Calculated properties

When Sn on Si's site next to interstitial O in alpha-quartz SiO2 (space group P3221) (charge -2) is calculated with r2SCAN, the Bader charge of O (one atom 3.7 Å from the defect's centre) is -1.60 e, the Bader charge of Si (one atom 4.2 Å from the defect's centre) is 3.21 e and the Bader charge of O (one atom 4.6 Å from the defect's centre) is -1.61 e. We ran r2SCAN on a Bi$_{Zr}$ center in monoclinic ZrO$_{2}$ (charge -1, atom: O with 3 Zr at 2.13 to 2.22 Å and 1 Bi at 2.42 Å, 2.4 Å from the defect) and found that its Bader charge of O (ground state) is -1.34 e and its change in the Bader charge of O (from the perfect crystal) is 0.02 e.